We ran LAK on r2SCAN geometries on an In atom (neighbours O at 2.04, 2.07, 2.11, 2.15 and 2.34 Å; nearest metal Ga at 3.25 Å; 5.06 Å from the defect) at an O vacancy (charge +1; the missing O was bonded to 1 In and 2 Zn; nearest metals In at 2.0 Å, Zn at 2.0 Å, Zn at 2.5 Å, In at 3.4 Å and In at 3.4 Å) in a-In–Ga–Zn–O with cation ratio In:Ga:Zn = 1:3:2 (remark: not checked against measurements; a learned potential made the glass; the isotropic part lacks core polarization; this form is never the stable one in HSE06) and found that its a_iso(¹¹⁵In) is 38.1 MHz, its ¹¹⁵In HFCC (smallest-magnitude principal component) is 37.5 MHz, its A_mid(¹¹⁵In) (hyperfine principal value of intermediate magnitude) is 37.9 MHz and its largest-magnitude eigenvalue of the In-115 hyperfine matrix is 38.9 MHz. When Mo at the Ga position (MoGa) in gallium arsenide (charge state -1, free-carrier scattering neglected, defect concentration 1 × 10²⁰ cm⁻³) is calculated with r2SCAN + T-matrix and Boltzmann transport (remark: this method missed its lab check on dopants that give free carriers; the defect's scattering is probably a little low; the change in the bonds probably reaches beyond the atoms calculated), the loss of lattice thermal conductivity (LTC) at room temperature is 16 % and the 300 K thermal resistivity rise due to defects is 4.5 m K/kW. We ran HSE06-D3(BJ)//r2SCAN+rVV10 on the reaction O-[C4H12NSi]* + Hf(OtBu)4 → O-Hf(OtBu)3* + [C4H12NSi]OtBu (Hf(OtBu)4 = tetrakis(tert-butoxo)hafnium) at a full inhibitor layer of bis(dimethylamino)dimethylsilane (bound by SiMe2(NMe2)2 + H* → SiC4H12N* + C2H7N; 1.7 per nm²), less one molecule per cell, on amorphous HfO₂ surface bearing 6.7 OH groups per nm² (cell footprint 1.19 nm²) (remark: not checked against measurements; one patch of a glass that a learned potential made) and found that its ΔE_rxn (separated reactants → adsorbed products) is -0.70 eV and its overall reaction energy, separated reactants to separated products is -0.05 eV. When a Ga atom (bonded to 4 O; to 5 O without the defect; 2.34 Å from the defect) at an O vacancy holding one H (charge -1; as H on metal; the missing O was bonded to 2 In and 2 Ga; nearest metals Ga at 1.8 Å, Ga at 2.3 Å, In at 2.5 Å, Zn at 3.4 Å and In at 3.5 Å) in a-InGaZnO₄ (cooling rate 270 K/ps) is calculated with r2SCAN meta-GGA (remark: such values missed their lab check; a learned potential made the glass; the structure isn't a minimum in HSE06; it may ionize in a larger cell; metals trap two of the electrons, and in HSE06 such forms are almost never as stable as charge +1; includes a lasting rearrangement of the glass), the quadrupole interaction constant C_Q of the ⁷¹Ga nucleus is -22.5 MHz and the asymmetry ηQ of the quadrupole coupling tensor is 0.62. We ran LAK on r2SCAN geometries on Ta-doped β-Ga₂O₃ (C2/m, 8.33% of Ga sites substituted, 3.2×10²¹ cm⁻³) (ordered neutral dopants, site CN = 6 (O neighbors), undoped-host lattice (r2SCAN), w/o SOC) (remark: the same calculation in HSE06 missed its lab check; dopant states pin the Fermi level, so the carrier count is an estimate) and found that its optical effective mass along a of the undoped host in the rigid-band approximation at the same electron concentration is 0.531 m₀, its m*_opt along b (rigid-band model of the undoped host at the same electron density) is 0.505 m₀ and its conductivity effective mass normal to a and b for the undoped host with rigid bands filled to the same electron concentration is 0.506 m₀. We ran PBE0-D3(BJ)//ωB97X-D3(BJ) on the gas-phase ion-pair formation e⁻ + SiMe2(NiPr2) → SiMe(NiPr2)⁺ + CH3⁻ + e⁻ (remark: not checked against measurements) and found that its thermodynamic threshold (T = 0 K) is 9.28 eV. When the elementary step MoO(OH)* → Mo(OH)* + O* on β-Mo₂N(001) (Mo/N termination) is calculated with harmonic transition-state theory on rev-vdW-DF2 (remark: this method missed its lab check on barriers), the log10 of the forward rate constant in s⁻¹ at 200 °C is -6.2, the log10 of the forward rate constant in s⁻¹ at 300 °C is -2.6, the log10 of the forward rate constant in s⁻¹ at 400 °C is -0.1 and the log10(k_rev/s⁻¹) at 300 °C, per site at unit coverages is 8.1. When the gas-phase reaction HfCp2Cl2 + SiF(OH)(OSiH3)2 → Hf(OSiF(OSiH3)2)CpCl2 + CpH (second reactant: a molecular model of a silanol beside a fluoride; surface modeled: silica) is calculated with PBE0-D3(BJ)//ωB97X-D3(BJ) (remark: not checked against measurements), the heat of reaction ΔH at 298 K is -19.5 kJ mol⁻¹. When an N dangling bond bonded to two Ga and one Al, close to the interface of Si₃N₄ on polar Al₀.₂₅Ga₀.₇₅N faces (0.8 Å into the Al0.25Ga0.75N from interface 2, the N face, (000-1), of Al0.25Ga0.75N against Si3N4, total charge +1, reaction: N-H + H on an anion → bare N + H2) is calculated with r2SCAN meta-GGA (remark: one path at one site in one model; an end point may not be fully relaxed; the path dips below its start; not checked against measurements), the relative IS energy (reference: neutral dangling bond alone + H₂ gas + hole at Ev of Al₀.₂₅Ga₀.₇₅N) is -5.42 eV. We ran RPBE on rescaled PBEsol geometries on the step along [001] on the (110) surface of tungsten disilicide (C11b structure, unreconstructed, one layer high, from the vicinal (310) surface with terraces 4.5 Å wide) (remark: the same calculation in r2SCAN+rVV10 missed its lab check) and found that its energy to form one repeat length of step edge is 1095 meV and its E_step per unit length is 138.7 meV/Å. We ran HSE06 on r2SCAN geometries on an H atom (neighbours Zn at 1.72 Å (which has 3 O), In at 2.10 Å (5 O); nearest O at 2.60 and 2.63 Å; H at 1.74 Å) with the most spin in its sphere at an O vacancy holding two H (charge +1; as two H on metals; the missing O was bonded to 4 In and 1 Zn; nearest metals Zn at 1.9 Å, In at 2.4 Å, In at 2.6 Å, In at 2.8 Å and In at 2.8 Å) in amorphous In-Zn oxide (In:Zn = 5:1) (remark: a learned potential made the glass; the structure isn't a minimum in HSE06; this form is never the stable one in HSE06) and found that its s-orbital spin population in the atom's PAW sphere is 0.172 electrons. When the reaction O-H* + MoCl5 → O-MoCl4* + HCl at a full inhibitor layer of methanesulfonic acid (bound by MeSO3H + OH* → CH3SO3* + H2O; 3.4 per nm²), less one molecule per cell, on amorphous SiO₂ surface bearing 4.1 OH groups per nm² (cell footprint 1.45 nm²) is calculated with r2SCAN+rVV10 (remark: not checked against measurements; one patch of a glass that a learned potential made; the separated products may be too high; the slab has a lower form), the overall reaction energy, separated reactants to separated products is 0.34 eV. We ran RPBE ΔSCF on r2SCAN+rVV10 geometries on an O atom (bonded to Mo, and to Al of the surface; one of 2 alike) of intact adsorbed MoO2Cl2 on pristine Al(111) (adsorption density 0.91 nm⁻²) (remark: its lab check passed, but had no case like this; partly dissociated, with a bond stretched by over 18%; at best metastable, as a reacted form is lower) and found that its O 1s XPS peak position on a Fermi-referenced binding-energy scale calibrated with one measured line is 529.53 eV. When the reaction O-H* + SiCl4 → O-SiCl3* + HCl (first ligand exchange) on hydroxylated (1̄11) surface of monoclinic ZrO₂, bearing 4.5 bridging OH groups per square nanometre (cell cross-section 1.33 nm² parallel to the surface) is calculated with r2SCAN+rVV10, the Si-O bond length of the newly formed bond in the product is 1.57 Å. When the gas-phase reaction GeH3(NEt2) → GeH3(NHEt) + C2H4 is calculated with ωB97M-V//PBE0-D3(BJ) (remark: not checked against measurements), the ΔH‡ (298 K), one step is 267.2 kJ mol⁻¹, the one-step activation free energy at 298 K and 1 bar is 268 kJ mol⁻¹, the one-step activation free energy at 500 K and 1 bar is 268 kJ mol⁻¹ and the one-step activation free energy at 700 K and 1 bar is 268 kJ mol⁻¹. When a Ga atom (bonded to 5 O; 3.94 Å from the defect) at interstitial H (charge -1; as a hydroxyl; nearest metals Zn at 2.4 Å, Zn at 2.4 Å, Zn at 2.6 Å, Zn at 2.7 Å and In at 2.7 Å) in amorphous In-Ga-Zn oxide (In:Ga:Zn = 1:3:6) is calculated with LAK on r2SCAN geometries (remark: such values missed their lab check; a learned potential made the glass; it may ionize in a larger cell; metals trap two of the electrons, and in HSE06 such forms are almost never as stable as charge +1; the sign means little, as η is near 1), the quadrupole interaction constant C_Q of the ⁷¹Ga nucleus is -13.2 MHz. We ran rev-vdW-DF2//r2SCAN+rVV10 on the ligand transfer F* + BCl3 → Cl* + BFCl2, which hands Cl to a top Al atom (originally bonded to 6 F; already with 2 Cl in place of as many F) on α-AlF₃(011̄2) at its sixfold-coordinated site (simulation cell with a 1.92 nm² cross-section parallel to the surface) (remark: not checked against measurements; a state may be metastable) and found that its E_rxn for the most stable form of the surface found, isolated reactants to isolated products is 0.61 eV. We ran scalar-relativistic Hartree-Fock on an isolated pair of neutral Se and Re atoms (lowest electronic state found, spin-unrestricted) (remark: unlike r2SCAN's) and found that its twice the total spin projection (2S_z) at 1.8 Å is 5. When an O atom (neighbours Ga at 1.78 Å (which has 4 O), Ga at 1.78 Å (4 O); 3.63 Å from the defect) at an O vacancy (charge 0; the missing O was bonded to 3 Ga; nearest metals Ga at 1.3 Å, Ga at 1.7 Å, Ga at 2.4 Å, Ga at 3.3 Å and Ga at 3.7 Å) in amorphous Ga₂O₃ (smeared by 1 eV, energy axis anchored to the peak position measured for ZnO) is calculated with r2SCAN with a full core hole (remark: not checked against measurements; a learned potential made the glass), the oxygen K-edge photoabsorption cross section at peak 1 of 4 is 0.91 Mb, the cross section at the 2nd of 4 maxima in the O K-edge NEXAFS is 0.82 Mb, the O K-edge XAS peak height (absolute cross section, 3rd of 4 peaks) is 0.65 Mb and the O K-edge NEXAFS peak height (absolute cross section, 4th of 4 peaks) is 0.55 Mb. When an O atom (bonded to C, and to Mo of the surface) of intact adsorbed benzaldehyde on bare Mo(110) (coverage 0.89 per nm²) is calculated with r2SCAN ΔSCF on r2SCAN+rVV10 geometries (remark: not checked against measurements), the core-level O 1s binding-energy shift (relative to O bonded to C in gaseous benzaldehyde, after adding the adsorbate-free surface's work function) is -1.84 eV, the initial-state part of the O 1s shift (relative to O bonded to C in gaseous benzaldehyde, after adding the adsorbate-free surface's work function) is 1.25 eV and the final-state (screening) part of the O 1s shift (relative to O bonded to C in gaseous benzaldehyde, after adding the adsorbate-free surface's work function) is -3.09 eV. When γ-TiAl(110) (Al termination) with an AlF adlayer (1.37 nm² of surface per periodic cell) is calculated with rev-vdW-DF2 (remark: at best metastable in rev-vdW-DF2), the work function at a coverage of 11.7 per nm² is 5.35 eV. We ran HSE06 hybrid DFT on a N–H defect pair (N_O–Hᵢ) in zinc oxide (charge +1, spin 1/2, about Cs symmetry, nucleus: N with 1 H at 1.03 Å and 3 Zn at 1.98 to 2.30 Å, part of the defect and with the most spin) and found that its ¹⁴N isotropic hyperfine coupling constant is 26.8 MHz, its b(¹⁴N) in A∥ = a + 2b is 36.2 MHz, its site spin magnetisation (Voronoi-cell integration) is 0.723 electrons, its s-orbital spin population in the atom's PAW sphere is 0.019 electrons and its p-projected spin magnetization within the atom's PAW sphere is 0.499 electrons. When one Bi atom on free-standing pristine monolayer 1T-SnS2 (at the transition state for passing through) is calculated with r2SCAN+rVV10 (remark: the spin state depends on the k-mesh), the local magnetic moment on the Bi atom from Hirshfeld partitioning is 0.02 μB and the net spin moment is 1 μB. When a C atom (bonded to 3 H and C; one of 9 alike) of gaseous tris(tert-butyl)gallium (Ga(tBu)3) (isolated, in vacuum) is calculated with HSE06 ΔSCF on r2SCAN+rVV10 geometries (remark: its lab check passed, but lacked some of these elements), the C 1s binding energy (referenced to the vacuum level, calibrated to one measured line) is 290.01 eV and the shift in C 1s core ionisation energy relative to carbon attached to 4 H in CH₄ gas is -0.83 eV. We ran r2SCAN-D4/SMD//B3LYP-D4 with no outer waters and a literature proton hydration energy on the aqueous equilibrium [TeO(OH)2(H2O)] + Cl⁻ + H2O + H⁺ ⇌ [TeCl(OH)3(H2O)2] (remark: not checked against measurements, and ωB97M-V/SMD's mean absolute error on binding constants is 8.1 log units) and found that its log K at 25 °C is 9.3. When a substitutional Mg dopant (MgSi) in silicon (defect charge +1, local symmetry Td) is calculated with HSE06 at r2SCAN's lattice, the mean bond length d_Mg–Si from the defect Mg to its 4 nearest Si atoms (64-atom host supercell, 1×1×1 k-mesh) is 2.616 Å. We ran LAK + Boltzmann transport with a constant relaxation time on LaPt₂Si₂ in P4/nmm (cell and coordinates from the r²SCAN meta-GGA) (remark: the same calculation in r2SCAN missed its lab check on Hall coefficients for a constant mean free path; the mean Hall coefficient's sign depends on the scattering that is assumed; so anisotropic that a polycrystal's value can lie far from the mean) and found that its ordinary RH (B ∥ a, B → 0, 295 K) is 0.753 ×10⁻¹⁰ m³/C, its RH (ordinary, B → 0, B ∥ c, T = 295 K, negative if electron-like) is -0.571 ×10⁻¹⁰ m³/C and its direction-averaged initial slope dρ_H/dB of the ordinary Hall resistivity at 295 K (negative if electron-like) is 0.312 ×10⁻¹⁰ m³/C. We ran RPBE ΔSCF on r2SCAN+rVV10 geometries on a C atom (bonded to H, 2 C and Zr; one of 10 alike) of gaseous dichlorobis(cyclopentadienyl)zirconium (ZrCp2Cl2) (isolated, in vacuum) (remark: its lab check passed, but lacked some of these elements) and found that its C 1s binding energy (referenced to the vacuum level, calibrated to one measured line) is 290.41 eV and its shift in C 1s core ionisation energy relative to carbon attached to 4 H in CH₄ gas is -0.43 eV. We ran PBE0-D3(BJ)//ωB97X-D3(BJ) on the gas-phase dissociative ionization e⁻ + GeFI → GeI + F⁺ + 2 e⁻ (remark: not checked against measurements) and found that its thermodynamic threshold (T = 0 K) is 22.57 eV. When an In atom (bonded to 6 O at 2.11 to 2.34 Å) in amorphous In-Ga-Zn oxide (In:Ga:Zn = 3:1:1) (defect-free, quenched sample 4) is calculated with LAK on r2SCAN geometries (remark: such values missed their lab check, which had only other elements; a learned potential made the glass; the sign means little, as η is near 1), the C_Q(¹¹⁵In) is -173 MHz. We ran LAK + Boltzmann transport with a constant mean free path on TaNiTe₂ in Pmna (DFT structure at the r2SCAN level, a axis longest and c shortest) (remark: the same calculation in r2SCAN missed its lab check; without dispersion, so weakly bound layers or chains may lie too far apart; so anisotropic that a polycrystal's value can lie far from the mean) and found that its ordinary RH (B ∥ a, B → 0, 295 K) is -9.77 ×10⁻¹⁰ m³/C, its 295 K ordinary Hall coeff. (low field, B along b, − for electrons, + for holes) is 11.5 ×10⁻¹⁰ m³/C, its RH (ordinary, B → 0, B ∥ c, T = 295 K, negative if electron-like) is -16.8 ×10⁻¹⁰ m³/C and its direction-averaged initial slope dρ_H/dB of the ordinary Hall resistivity at 295 K (negative if electron-like) is -5.04 ×10⁻¹⁰ m³/C. When the aqueous cleavage of the Si-C bond of Si(OH)3-C≡CH (a cluster model of a low-k film, as made or after a plasma) by water (associative pathway in pure water, 3 extra explicit H2O) is calculated with PBE0-D3(BJ)/SMD//B3LYP-D4 (remark: this method missed its lab check; the change with temperature is unreliable), the lg(k/s⁻¹) per bond from Eyring theory in pure H2O at 80 °C is -3.8 and the lg(k/s⁻¹) per bond from Eyring theory in pure H2O at 160 °C is -2.4.